Computed values

formula, space group, functional, computed Eg^dir [eV]
Zr2O3Te, Pca21, r²SCAN+rVV10, 1.33